compound; symmetry; theory; enthalpy of formation [eV atom⁻¹]
As1 Ga1 In1 N1; Pm; PET-MAD-S 1.6 (machine-learned potential); -0.11
Cs2Li4UO6; P-3m1; GAM; -1.85